r2SCAN+rVV10 predicts that Pca2₁ ZrO₂(100) grown on Fm3̄m SnTe(100) has an ideal work of separation of 0.40 J/m², a minimum interfacial distance of 2.29 angstrom and an interfacial dipole energy of 0.23 eV.

r2SCAN+rVV10 predicts that Co(0001) in contact with Si-terminated RuSi(111) (remark: this method failed its lab check) has an ideal work of separation of 3.59 J/m², a work of adhesion (capped at twice the metal surface energy) of 3.59 J/m² and a wetting angle of 66 degrees.

r2SCAN+rVV10 gives P2₁2₁2₁ GeF₂(011) grown on P4̄m2 InGaSb₂(100) [zincblende (110)] an ideal work of separation of 0.24 J/m², a minimum interfacial distance of 2.38 angstrom and an interfacial dipole energy of 0.09 eV.

r2SCAN+rVV10 predicts that P4₂/mnm MgTa₂O₆(100) grown on Amm2 BaTiO₃(100) has an ideal work of separation of 1.49 J/m², a minimum interfacial distance of 1.85 angstrom and an interfacial dipole energy of 1.20 eV.